| Compound | Case | Theory | Remark | Result |
|---|---|---|---|---|
| AlN(10-10), with one NH2 on each top Al and one H on each top N | band of the scissor of NH2 bonded to Al and Hf (one mode per cell) at the reacting site after the step N-H* + Hf(NMe2)4 → N-Hf(NMe2)3* + HNMe2, 0.9 nm² cell | GGA-PBEsol | not checked against measurements; the product may have lower forms | infrared intensity (per cell, field normal to the surface) 0.8 km/mol |
| amorphous SiO2 after drying, with 1.4 free OH/nm² and exposed, strained Si centers | C atom (in C5H5Mg; bonded to H, 2 C and Mg; one of 5 alike) of reacted MgCp2 (split into C5H5Mg (on O) and C5H5 (on Si)), coverage 0.69 per nm² | PBEsol ΔSCF on r²SCAN+rVV10 geometries | not checked against measurements; one small patch, and a learned potential made the glass; the surface is metastable, as it has a lower form; other products may be lower | core-level C 1s binding-energy shift (relative to C bonded to H, 2 C and Mg in gaseous MgCp2) 0.25 eV |
| bare Cu(111) | bis(cyclopentadienyl)ruthenium adsorbed on a full inhibitor layer of pyridine (bound by pyridine → C5H4N* + ½ H2; 4.7 per nm²), 1.48 nm² cell | r²SCAN+rVV10 | - | shortest distance from the molecule's Ru to an inhibitor's H 3.08 Å; height of the precursor's Ru above the undisturbed layer's top heavy atom 3.4 Å; net Bader charge of the adsorbed molecule 0.01 e |
| OH-terminated amorphous Al2O3 (7.2 OH nm⁻²) | reaction EtI → I* + C2H5* (EtI = iodoethane), 1.11 nm² cell | ωB97M-V//r²SCAN+rVV10 | r2SCAN+rVV10 missed its lab check on barriers; one patch of a glass that a learned potential made; other bonds change too; the slab has a lower form | activation barrier (from the adsorbed state) 1.54 eV; transition-state energy (relative to the separated reactants) 0.83 eV |
| gas-phase reaction Al(iPr-amd)Cl2 → Al(CH3)Cl2 + CH3CH(CH3)NCNCH(CH3)CH3 | iPr-amd: N,N'-diisopropylacetamidinate | optB88-vdW//PBE0-D3(BJ) | the same calculation in ωB97M-V missed its lab check on main-group barriers; the saddle lies below the separated products; a bond opens before this saddle, over an unknown barrier | activation enthalpy at 298 K (one step) 226.2 kJ/mol |
| La,Ga-codoped m-ZrO2 (P21/c), 6.25% La and 6.25% Ga per cation site, compensating V_O on 3.12% of O sites | stress-free, one quasi-random Zr28La2Ga2O62 cell | LDA | not checked against measurements | mean optical permittivity 5.19 |
| bare Mo(110) surface | ordered monolayer of the alkyne C20H38 (R-C≡CH → RCC* + ½ H2, R = octadecyl), 3.58 molecules per nm², 1 per cell | optB88-vdW on rev-vdW-DF2 geometries | this kind of calculation missed its lab check; such changes were mostly too negative; noisy by about 0.05 eV | change in work function on coating -0.84 eV |
| gas-phase oxidative addition Ru(PhEt) + CH3OH → RuH(CH3O)(PhEt) | PhEt: ethylbenzene | r²SCAN-D4//ωB97X-D3(BJ) (ωB97X-V for some structures) | the same calculation in ωB97M-V missed its lab check on activation energies | activation enthalpy at 298 K (from separated reactants, singlet path) -36.4 kJ/mol |
| Al(CH3)Cl2 on Rh(111) | - | RPBE//rev-vdW-DF2 | the same calculation in rev-vdW-DF2 missed its lab check on binding energies | harmonic free energy of adsorption at 10 Pa (200 °C) 0.46 eV; harmonic free energy of adsorption at 10 Pa (300 °C) 0.72 eV; harmonic free energy of adsorption at 10 Pa (400 °C) 0.98 eV |
| germanium-doped monoclinic ZrO2, S.G. P21/c, 3.12% cation-site doping, 1.56% of O sites vacant and uncompensated | stress-free, one quasi-random Zr31GeO63 cell | r²SCAN+rVV10 | - | monoclinic angle 99.0 degrees; volume per cation site 35.11 Å³ |
| bare RuAl(110) | surface Ru atom (bonded to 6 Al and 4 Ru, and to O of the adsorbate; level with the adsorbate-free surface's top heavy atom) beside intact adsorbed HCOOH, coverage 1.00 per nm² | r²SCAN+rVV10 | at best metastable, as a reacted form is lower | shortest bond length Ru-Al 2.52 Å; longest bond length Ru-Al 2.68 Å; shortest bond length Ru-Ru 2.90 Å; longest bond length Ru-Ru 3.01 Å; bond length Ru-O (to the adsorbate) 2.23 Å |
| a-InGaZnO4 (low density, 4.75 g/cc) | Zn atom (neighbours O at 1.89, 1.95, 1.99 and 2.10 Å; nearest metal In at 2.98 Å; 3.66 Å from the defect) at an O vacancy holding two H (charge +1; as two H on metals; the missing O was bonded to 2 In and 1 Ga; nearest metals Ga at 1.7 Å, In at 2.0 Å, In at 2.4 Å, Ga at 3.3 Å and Zn at 3.9 Å) | HSE06 on r²SCAN geometries | a learned potential made the glass; the structure isn't a minimum in HSE06; this form is never the stable one in HSE06 | net s spin on the atom (in its PAW sphere) 0.000 electrons; net p spin on the atom (in its PAW sphere) 0.002 electrons; net d spin on the atom (in its PAW sphere) 0.003 electrons |
| 4H-SiC | interstitial gold, net spin 1 μB at charge +2 and 0 μB at charge +1, in a metastable form at charge +1 | DD-r²SCAN | such values missed their lab check | emission width at 0 K (electron capture at charge +2) 0.32 eV |
| amorphous SiOₓ with x = 1.75 (modelled as Si40O70) | reaction Si-Si + HF → Si-F + H-Si of one molecule with one Si-Si bond, at one 2.37 Å bond picked for a low transition state, with the attacked Si bonded to 3 O and 1 Si, and the leaving Si to 3 O and 1 Si at angles of 107°, 110° and 112° to the bond | r²SCAN+rVV10 | this method missed its lab check on reaction energies; the glass is a bond-switching model | reaction energy (from the free gas and the empty glass, negative if favourable) -1.62 eV |
| gaseous PFCl2 | name: dichlorofluorophosphine | ωB97M-V//ωB97X-D3(BJ) | - | change in the cation's energy on relaxing from the neutral's geometry -0.67 eV |
| gaseous CF3OCHF2 | name: difluoromethyl trifluoromethyl ether | PBE0-D3(BJ)//ωB97X-D3(BJ) | not checked against measurements | adiabatic electron affinity (the anion is in loosely held pieces) 0.52 eV; anion vertical detachment energy (the anion is in loosely held pieces) 5.01 eV |